DFT results

[r²SCAN+rVV10] orthorhombic thallium iodide: theoretical band gap = 2.37 eV; vs expt.: band gap 2.8 eV